Calculated properties

Compound; Symmetry; System; Theory; Remark; Result
an extra Ti atom in amorphous Pd80Si20; -; relaxed from the largest voids, mean over sites; PBEsol on r2SCAN geometries; "the same calculation in r2SCAN missed its lab check; a learned potential made the glass; other atoms move most in some hops; single hops understate the barrier to diffusion"; activation energy of the lowest-barrier elementary jump 0.80 eV
a single Ti adatom at an A step (with a square microfacet) of Zr(0001); -; -; transition-state theory on RPBE with PBEsol's prefactor; "the same calculation in r2SCAN+rVV10 missed its lab check on barriers; the program warned about an electronic state; functionals disagree on its spin; the slab's magnetism may be an artefact"; "Γ_edge per path for hops along the step foot at 25 °C 1.3e+06 s⁻¹; Γ_edge per path for hops along the step foot at 100 °C 2.7e+07 s⁻¹; Γ_edge per path for hops along the step foot at 250 °C 8.4e+08 s⁻¹; Γ_edge per path for hops along the step foot at 400 °C 5.6e+09 s⁻¹"
layered hexagonal (held flat) GaN with Be on 12.5% of the cation sites and Sn on 12.5% of the cation sites; -; stress-free, one quasi-random Ga36Be6Sn6N48 cell; HSE06 on r2SCAN+rVV10 geometries; not checked against measurements; energy above the wurtzite phase 409.9 meV per formula unit
In-Ga-O in the amorphous phase (In:Ga at. ratio 2:1); -; "O atom (bonded to 1 In and 2 Ga; 3.01 Å from the defect) at interstitial H (charge +1; as a hydroxyl; nearest metals In at 2.5 Å, In at 2.6 Å, Ga at 2.6 Å, In at 3.0 Å and In at 3.3 Å)"; HSE06 on r2SCAN geometries; "such values missed their lab check; a learned potential made the glass"; nuclear quadrupole coupling constant C_Q of ¹⁷O 5.19 MHz
beta-gallia; C2/m; P substituting for O (PO), charge +1, at a 3-fold site of O, Cs symmetry, atom: the defect's P, with 1 O and 3 Ga as neighbours; RPBE at r2SCAN's lattice; -; ω_E (stiffest axis, all other atoms clamped) 480 cm^-1
aluminium nitride; -; N–B defect pair (N_{i}–B_{Al}), charge 0, spin 1/2, about Cs symmetry, nucleus: N with 1 N at 1.36 Å and 3 Al at 1.88 to 1.94 Å, 1.36 Å from the atom with the most spin; r2SCAN on HSE06 geometries; -; "C_Q(¹⁴N) -3.56 MHz; site spin magnetisation (Voronoi-cell integration) 0.238 electrons"
α-cristobalite SiO2(101) with 4.9 single silanols per nm²; -; band of the torsion of OH bonded to Si (one mode per cell) at the reacting site after the step Zn-O-H* + Hf(NMe2)4 → Zn-O-Hf(NMe2)3* + HNMe2 (earlier: ZnMe2 binds at O-H and loses Me as CH4, then H2O replaces the grafted group's Me with OH, releasing CH4), 1.6 nm² cell; rev-vdW-DF2; "not checked against measurements; the product may have lower forms"; absolute IR intensity A per cell (E-field perpendicular to the surface) 16 km/mol
N at the Σ9 (111)/(-1-15)[1-10] asymmetric tilt grain boundary in fcc Cu; -; solute in interstitial positions, 3.01 per nm² of boundary area; LAK + Landauer transport; "the same calculation in r2SCAN missed its lab check on pure metals' clean boundaries; a lower structure may exist; may not be converged"; "Δγ_GB (specific resistance change from the clean GB) 0.245 fΩ m²; resistance–area product (RA) 0.391 fΩ m²; mean electron reflectance with the (111) grain as the incident side 30.1 %; mean electron reflectance with the (-1-15) grain as the incident side 30.8 %; area-normalized Landauer conductance 0.7795 ×10¹⁵ S/m²"
Mn substituting for Al at the Σ7 (321)[-111] symmetric tilt grain boundary in CsCl-type RuAl; -; 1.0 solute atoms per nm²; PBEsol + Landauer transport; "the same calculation in r2SCAN missed its lab check on pure metals' clean boundaries; the solute hardly binds there; the solute's site lies off the boundary plane; what a magnetic solute adds depends strongly on the functional; may not be converged"; "spin-up specific resistance 2.51 fΩ m²; spin-down areal resistance 2.43 fΩ m²"
alpha-aluminium oxide; R-3c; vacancy–C defect pair (VO–CO), M_tot = 0 μ_B at q = +2, M_tot = 1 μ_B at q = +1, metastable state at q = +1; HSE06; "it has rearranged away from the named sites; a lower electronic state was found; such values missed their lab check"; "structural relaxation energy of the q = +2 state from the atomic positions of the q = +1 state 2.09 eV; S_HR in charge state +2, from the geometry of charge state +1 35; accepting-mode phonon energy ħΩ for charge state +2, along the +2/+1 configuration coordinate 54 meV; structural relaxation energy of the q = +1 state from the atomic positions of the q = +2 state 3.11 eV; S_HR in charge state +1, from the geometry of charge state +2 58; accepting-mode phonon energy ħΩ for charge state +1, along the +2/+1 configuration coordinate 50 meV"
Si–H bond-breaking reaction of silicon with HF in aqueous media (cluster model: SiH(SiH3)2–H); -; 1 extra explicit H2O, 1 M etchant, direct path, no adduct; B3LYP-D4/C-PCM; this method missed its lab check; Gibbs free energy increase at 25 °C between the two points that define the ωB97M-V barrier 165.5 kJ mol⁻¹
epi-Si0.5Ge0.5 on (001) Si with no strain relaxation; -; "Ge atom (bonded to 2 Si at 2.41 to 2.53 Å and 1 Ge at 2.45 Å; 2.1 Å from the defect's centre; 6.3 Å into the Si0.5Ge0.5 from the interface) at a Ge vacancy (charge 0; 7.8 Å into the Si0.5Ge0.5 from the interface) in a stack"; HSE06 ΔSCF; "atoms' shifts narrowly missed their lab check; one small model of the interface"; ΔE_B(Ge 2p) with respect to the mean E_B inside the Si0.5Ge0.5 without the defect -0.11 eV
cubic indium sesquioxide; -; H–F defect pair (H_{i}–F_{i}), N↑ − N↓ equivalent to 1 μB at q = +1 and 0 μB at q = 0; HISS; such barriers missed their lab check, and real ones can be far lower; classical barrier for electron capture at charge state +1 (configuration-coordinate diagram) 0.40 eV
O vacancy plus added SH near the interface between amorphous SiO2 and the amorphous InGaZnO4 beneath it; -; 1.3 Å from interface 1 on the amorphous InGaZnO4 side; HSE06; "one site in one model; the passivant doesn't stay bonded at the defect; this method missed its lab check"; isotropic 33S hyperfine parameter at the most spin-polarized atom in charge state +6 23.4 MHz
H-covered Ag(111) at a coverage of 3.5 H atoms/nm², starting from the clean surface; -; reaction 1/2 H2(g) → H(surface), 0.86 nm² supercell; RPBE//r2SCAN+rVV10; r2SCAN+rVV10 missed its lab check; "integral reaction energy at this coverage, averaged from zero coverage 0.33 eV; ΔE_r averaged over the coverage interval starting at 1.2 nm⁻² and ending at this coverage 0.28 eV"
In-Ga-O in the amorphous phase (In:Ga at. ratio 1:2); -; "Ga atom (neighbours O at 1.77, 1.86, 1.86 and 1.93 Å; nearest metal Ga at 3.15 Å), sample 7, generated by quenching, no defect introduced"; r2SCAN; "not checked against measurements; a learned potential made the glass"; initial-state Ga 1s core-level binding energy shift relative to the Ga average in the defect-free film -0.20 eV
interphase-boundary diffusion of Mo along coincidence-matched Cu(111)/β-Si3N4(0001); -; surface cell ratio 9:1, misorientation 0°, ε1 = -0.3% and ε2 = -0.3% in Si3N4; r2SCAN; "this method missed its lab check; an idealized interface"; "energy penalty for substitutional occupancy by Mo relative to its most stable state there 0.00 eV; energy of the Mo_Cu–V_Cu pair relative to the most stable Mo state there 0.51 eV; energy difference between the Mo interstitial or interstitialcy and the most stable state of Mo there 0.40 eV"
Y,V co-doped antipolar orthorhombic Pbca ZrO2 with 3.12% Y and 3.12% V on the cation sites; -; fully relaxed Zr30YVO64 supercell, one special quasi-random structure; HSE06 on r2SCAN+rVV10 geometries; not checked against measurements; total energy relative to the ferroelectric orthorhombic phase (Pca21) 7.5 meV per formula unit
amorphous In-Ga-Zn oxide (In:Ga:Zn = 1:3:2); -; "Ga atom (bonded to 4 O; 3.04 Å from the defect) at an O vacancy (charge 0; the missing O was bonded to 1 In and 2 Ga; nearest metals Ga at 1.6 Å, Ga at 1.8 Å, In at 2.5 Å, Ga at 3.0 Å and Zn at 3.2 Å)"; r2SCAN; "not checked against measurements; a learned potential made the glass; with the core hole its sign may differ"; "initial-state Ga 1s core-level binding energy shift relative to the Ga average in the defect-free film -0.10 eV; initial-state ΔBE(Ga 1s) vs. the same atom without the defect 0.06 eV"
gallium(III) nitride; -; Pb substituting for Ga (PbGa), net charge -1 e; r2SCAN; such values missed their lab check; "N 1s ΔBE (initial state, defective minus perfect crystal, 3-atom average at 2.3 Å from the defect center) -1.12 eV; initial-state N 1s core-level binding energy shift relative to the pristine crystal for an atom 2.4 Å from the defect center -1.33 eV; initial-state N 1s core-level binding energy shift relative to the pristine crystal for an atom 3.3 Å from the defect center -0.18 eV; N 1s ΔBE (initial state, defective minus perfect crystal, 3-atom average at 4.9 Å from the defect center) -0.52 eV"
gaseous GeCl2(PMe3); -; name: dichloro(trimethylphosphine)germanium; G0W0@ωB97X-D3(BJ)//ωB97X-D3(BJ); -; "vertical ionization energy from occupied level 13 (counted from the HOMO, degenerate levels as one) 16.4 eV; vertical ionization energy from occupied level 14 (counted from the HOMO, degenerate levels as one) 18.9 eV"
adsorbate-free (111) surface of CoSi2 with Si/Co/Si as its top three atomic layers; -; "O atom (in Cl2OW; bonded to W, and to Si and Co of the surface) of reacted WOCl4 (split into Cl2OW (on Co and Si), Cl (on Si) and Cl (on Co and Si)), adsorption density 0.91 nm⁻²"; PBEsol ΔSCF on r2SCAN+rVV10 geometries; "its lab check passed, but had no case like this; other products may be lower"; O 1s core-level binding energy relative to E_F (calibrated against one experimental peak) 531.01 eV
the reaction TaBr5* → TaBr4* + Br* on Si-terminated TaSi2(10-12) precovered with 6.5 CH3 per nm²; -; 1.53 nm² cell; optB88-vdW//rev-vdW-DF2; "the same calculation in rev-vdW-DF2 missed its lab check on clean surfaces' barriers; the saddle has no imaginary mode on a rigid slab; the surface itself rearranges; the layer rearranges into a higher form than its reference, and a lower one may exist; getting through the layer probably has a higher barrier; it binds differently on the clean surface"; change in apparent activation energy relative to the clean surface, both measured from the gas phase 1.53 eV
gallium(III) phosphide; -; I substituting for P (IP); r2SCAN with HSE06 band edges; "a charge may not be stable; such peaks were too low in GaN"; emission maximum assuming radiative hole capture by a center of charge +1 1.29 eV